crystal	system	functional	E_vac − E_CBM [eV]
MoTe2	two-dimensional crystal, bilayer, one layer rotated by 180°, Te directly above Mo	DFT (LDA)	4.12